| Crystal | Space group | Case | Theory | Remark | Result |
|---|---|---|---|---|---|
| zincite (zinc(II) oxide) | - | Si-on-Zn substitution adjacent to a Li-on-Zn substitution (Si_Zn–Li_Zn), minimum-energy configuration at every charge state | HSE | not checked against measurements | trace of the relaxation volume tensor for q = +1, EF at the VBM -4.5 Å^3; relaxation volume in charge state +1 with the Fermi level at the conduction band minimum -1.9 Å^3; biaxial strain coefficient of the formation energy ((001) plane, tensile strain positive) in charge state +1, Fermi energy at the valence-band maximum 28 meV/%; minimum ∂E_form/∂ε over orientations, uniaxial tension along [100] with lateral relaxation, charge state +1, Fermi level at Ev 5 meV/%; formation energy change per unit tensile strain under [100] uniaxial stress, highest value over orientations, q = +1, EF at the valence band maximum 13 meV/% |
| hexagonal lanthanum(III) oxide | - | Zr-on-La substitution adjacent to a Sr-on-La substitution (Zr_La–Sr_La), minimum-energy configuration at every charge state | r²SCAN | not checked against measurements | Ω_rel at q = 0 -6.1 Å^3; rate of change of formation energy with (001) in-plane biaxial tensile strain at charge 0 97 meV/%; strain derivative of the defect formation energy for uniaxial stress along [100] (tensile strain positive), charge state 0, minimum over defect orientations -18 meV/%; strain derivative of the defect formation energy for uniaxial stress along [100] (tensile strain positive), charge state 0, maximum over defect orientations 37 meV/% |
| diamond cubic silicon | - | H interstitial adjacent to a substitutional Se dopant (H_i–Se_Si), minimum-energy configuration at every charge state | DD-r2SCAN | - | trace of the relaxation volume tensor for q = +1, EF at the VBM 9.5 Å^3; relaxation volume in charge state +1 with the Fermi level at the conduction band minimum 6.7 Å^3; biaxial strain coefficient of the formation energy ((001) plane, tensile strain positive) in charge state +1, Fermi energy at the valence-band maximum -74 meV/%; minimum ∂E_form/∂ε over orientations, uniaxial tension along [110] with lateral relaxation, charge state +1, Fermi level at Ev -52 meV/%; formation energy change per unit tensile strain under [110] uniaxial stress, highest value over orientations, q = +1, EF at the valence band maximum -17 meV/% |
| cubic yttrium(III) oxide | Ia-3, #206 | Y vacancy adjacent to a Ge-on-Y substitution (V_Y–Ge_Y), minimum-energy configuration at every charge state | r²SCAN | not checked against measurements | trace of the relaxation volume tensor for q = -2, EF at the VBM 4.2 Å^3; relaxation volume in charge state -2 with the Fermi level at the conduction band minimum -4.5 Å^3; lower bound over defect orientations of the formation energy change per unit tensile biaxial strain in the (001) plane, charge -2, Fermi level at VBM -113 meV/%; maximum dE_f/dε over defect orientations for biaxial tensile strain in the (001) plane, q = -2, EF at the VBM 17 meV/%; minimum ∂E_form/∂ε over orientations, uniaxial tension along [110] with lateral relaxation, charge state -2, Fermi level at Ev -134 meV/%; formation energy change per unit tensile strain under [110] uniaxial stress, highest value over orientations, q = -2, EF at the valence band maximum 96 meV/% |
| tetragonal WSi2 (tungsten disilicide) | I4/mmm, #139 | migration of the P interstitial, kick-out of Si by P, highest saddle point for diffusion along [001], P coordinated by 2 Si and 2 W | r²SCAN | rough, from a coarse k-mesh | relaxation volume ΔV_rel 24.9 Å^3 |
| CaF2 | Fm-3m | interstitial Zn, in the lowest form on its migration path | GGA-PBEsol | not checked against measurements | Ω_rel at q = 0 21.6 Å^3 |
| zinc-blende ZnS | - | S vacancy adjacent to a N-on-S substitution (V_S–N_S), in the energetically most favorable arrangement on its migration route | GGA-PBEsol | not checked against measurements | trace of the relaxation volume tensor for q = +1, EF at the VBM -1.2 Å^3; relaxation volume in charge state +1 with the Fermi level at the conduction band minimum 7.6 Å^3 |
| α-Al2O3 | R-3c | Ca on Al's site next to Zn on Al's site, in its lowest form at each charge | HSE | not checked against measurements | Ω_rel at q = 0 18.6 Å^3; rate of change of formation energy with (001) in-plane biaxial tensile strain at charge 0 -489 meV/%; strain derivative of the defect formation energy for uniaxial stress along [100] (tensile strain positive), charge state 0, minimum over defect orientations -248 meV/%; strain derivative of the defect formation energy for uniaxial stress along [100] (tensile strain positive), charge state 0, maximum over defect orientations -121 meV/% |
| diamond-cubic germanium | Fd-3m, #227 | F interstitial adjacent to a substitutional In dopant (F_i–In_Ge), minimum-energy configuration at every charge state | DD-r2SCAN | - | Ω_rel at q = 0 25.7 Å^3; biaxial strain coefficient of the defect formation energy ((001) plane, tensile positive), lowest value over all orientations, charge state 0 -156 meV/%; largest (most positive or least negative) strain derivative of the formation energy among defect orientations, (001) biaxial tension, q = 0 -150 meV/%; strain derivative of the defect formation energy for uniaxial stress along [110] (tensile strain positive), charge state 0, minimum over defect orientations -101 meV/%; strain derivative of the defect formation energy for uniaxial stress along [110] (tensile strain positive), charge state 0, maximum over defect orientations -52 meV/% |
| wurtzite BeO | P63mc | Cd on Be's site next to a vacancy of Be, in the lowest form on its migration path | HSE | a rival form or path lies close; not checked against measurements | trace of the relaxation volume tensor for q = -2, EF at the VBM 20.1 Å^3; relaxation volume in charge state -2 with the Fermi level at the conduction band minimum 4.1 Å^3 |
| 4H-silicon carbide | - | S-on-C substitution adjacent to an As-on-Si substitution (S_C–As_Si), minimum-energy configuration at every charge state | DD-r2SCAN | not checked against measurements | trace of the relaxation volume tensor for q = +1, EF at the VBM 14.5 Å^3; relaxation volume in charge state +1 with the Fermi level at the conduction band minimum 15.0 Å^3; biaxial strain coefficient of the formation energy ((001) plane, tensile strain positive) in charge state +1, Fermi energy at the valence-band maximum -372 meV/%; slope of defect formation energy vs. tensile strain, uniaxial stress along [100], charge +1, Fermi level at the valence band edge -148 meV/% |
| hexagonal titanium aluminum carbide (Ti2AlC) | P63/mmc, #194 | migration of the Ar interstitial, on the way Ar takes a site of Al and pushes that atom out, at the highest saddle for diffusion in three dimensions, Ar next to 3 Ti and 1 C and 3 Al, host C displaced off the lattice sites | r²SCAN | rough, from a coarse k-mesh | relaxation volume ΔV_rel 19.1 Å^3 |
| wurtzite aluminum nitride | - | Ge-on-Al substitution adjacent to a Ca-on-Al substitution (Ge_Al–Ca_Al), minimum-energy configuration at every charge state | r²SCAN | the pair may not be bound; not checked against measurements | trace of the relaxation volume tensor for q = -2, EF at the VBM 22.0 Å^3; relaxation volume in charge state -2 with the Fermi level at the conduction band minimum 8.5 Å^3; biaxial strain coefficient of the formation energy ((001) plane, tensile strain positive) in charge state -2, Fermi energy at the valence-band maximum -546 meV/%; minimum ∂E_form/∂ε over orientations, uniaxial tension along [100] with lateral relaxation, charge state -2, Fermi level at Ev -206 meV/%; formation energy change per unit tensile strain under [100] uniaxial stress, highest value over orientations, q = -2, EF at the valence band maximum -188 meV/% |
| alpha-quartz GeO2 | P3121 | interstitial Ar, in the lowest form on its migration path | r²SCAN | not checked against measurements | Ω_rel at q = 0 39.0 Å^3 |
| HfZrO4 (HZO) | Pc, #7 | Ti-on-Hf substitution adjacent to a La-on-Zr substitution (Ti_Hf–La_Zr), ordered alloy, lowest-energy configuration for each charge state | DD-r2SCAN | not checked against measurements | trace of the relaxation volume tensor for q = -2, EF at the VBM 13.3 Å^3; relaxation volume in charge state -2 with the Fermi level at the conduction band minimum 9.0 Å^3 |
| zinc-blende GaSb | F-43m | Te on Sb's site, in its lowest form at each charge | HSE | not checked against measurements | trace of the relaxation volume tensor for q = +1, EF at the VBM 6.1 Å^3; relaxation volume in charge state +1 with the Fermi level at the conduction band minimum 30.6 Å^3; biaxial strain coefficient of the formation energy ((001) plane, tensile strain positive) in charge state +1, Fermi energy at the valence-band maximum -24 meV/%; slope of defect formation energy vs. tensile strain, uniaxial stress along [110], charge +1, Fermi level at the valence band edge -11 meV/% |
| bixbyite In2O3 | Ia-3 | Ga on In's site next to W on In's site, in its lowest form at each charge | HSE | an unsure charge correction; not checked against measurements | trace of the relaxation volume tensor for q = +3, EF at the VBM -7.1 Å^3; relaxation volume in charge state +3 with the Fermi level at the conduction band minimum 10.7 Å^3 |
| zinc-blende cadmium telluride | - | P-on-Te substitution (P_Te), minimum-energy configuration at every charge state | HSE | not checked against measurements | trace of the relaxation volume tensor for q = -1, EF at the VBM -23.3 Å^3; relaxation volume in charge state -1 with the Fermi level at the conduction band minimum -37.1 Å^3; biaxial strain coefficient of the formation energy ((001) plane, tensile strain positive) in charge state -1, Fermi energy at the valence-band maximum 40 meV/%; slope of defect formation energy vs. tensile strain, uniaxial stress along [110], charge -1, Fermi level at the valence band edge 20 meV/% |
| quartz (silicon dioxide) | P3221, #154 | C-on-Si substitution adjacent to an Al-on-Si substitution (C_Si–Al_Si), minimum-energy configuration at every charge state | HSE | not checked against measurements | trace of the relaxation volume tensor for q = -1, EF at the VBM -19.7 Å^3; relaxation volume in charge state -1 with the Fermi level at the conduction band minimum -36.5 Å^3; biaxial strain coefficient of the formation energy ((001) plane, tensile strain positive) in charge state -1, Fermi energy at the valence-band maximum 62 meV/%; minimum ∂E_form/∂ε over orientations, uniaxial tension along [100] with lateral relaxation, charge state -1, Fermi level at Ev -7 meV/%; formation energy change per unit tensile strain under [100] uniaxial stress, highest value over orientations, q = -1, EF at the valence band maximum 60 meV/% |
| cubic ZrC (zirconium monocarbide) | Fm-3m, #225 | O trapped at a vacancy of C, O adjacent to 6 Zr | r²SCAN | rough, from a coarse k-mesh | relaxation volume ΔV_rel -1.5 Å^3 |
| monoclinic zirconium oxide | - | Ti-on-Zr substitution adjacent to a C-on-O substitution (Ti_Zr–C_O), minimum-energy configuration at every charge state | HSE | not checked against measurements | trace of the relaxation volume tensor for q = +4, EF at the VBM 8.7 Å^3; relaxation volume in charge state +4 with the Fermi level at the conduction band minimum 6.4 Å^3; biaxial strain coefficient of the formation energy ((001) plane, tensile strain positive) in charge state +4, Fermi energy at the valence-band maximum -58 meV/%; slope of defect formation energy vs. tensile strain, uniaxial stress along [100], charge +4, Fermi level at the valence band edge 70 meV/% |
| zinc-blende GaAs | F-43m | Os on Ga's site, in its lowest form at each charge | r²SCAN | - | Ω_rel at q = 0 -2.0 Å^3; biaxial strain coefficient of the defect formation energy ((001) plane, tensile positive), lowest value over all orientations, charge state 0 -22 meV/%; largest (most positive or least negative) strain derivative of the formation energy among defect orientations, (001) biaxial tension, q = 0 26 meV/%; strain derivative of the defect formation energy for uniaxial stress along [110] (tensile strain positive), charge state 0, minimum over defect orientations -40 meV/%; strain derivative of the defect formation energy for uniaxial stress along [110] (tensile strain positive), charge state 0, maximum over defect orientations 18 meV/% |
| CuAu-I ordered As2GaIn | - | Sb-on-Ga substitution (Sb_Ga), ordered alloy, lowest-energy configuration for each charge state | DD-r2SCAN | not checked against measurements | trace of the relaxation volume tensor for q = +2, EF at the VBM 18.6 Å^3; relaxation volume in charge state +2 with the Fermi level at the conduction band minimum 50.5 Å^3; biaxial strain coefficient of the formation energy ((001) plane, tensile strain positive) in charge state +2, Fermi energy at the valence-band maximum -146 meV/%; strain derivative of the defect formation energy, dE_f/dε, for uniaxial tensile stress along [100] (tetragonal cell axes), q = +2, EF at the VBM -72 meV/% |
| C | Fd-3m | Mg on C's site next to Sn on C's site, in its lowest form at each charge | r²SCAN | - | trace of the relaxation volume tensor for q = +1, EF at the VBM 22.8 Å^3; relaxation volume in charge state +1 with the Fermi level at the conduction band minimum 23.6 Å^3; lower bound over defect orientations of the formation energy change per unit tensile biaxial strain in the (001) plane, charge +1, Fermi level at VBM -1174 meV/%; maximum dE_f/dε over defect orientations for biaxial tensile strain in the (001) plane, q = +1, EF at the VBM -1128 meV/%; minimum ∂E_form/∂ε over orientations, uniaxial tension along [110] with lateral relaxation, charge state +1, Fermi level at Ev -754 meV/%; formation energy change per unit tensile strain under [110] uniaxial stress, highest value over orientations, q = +1, EF at the valence band maximum -404 meV/% |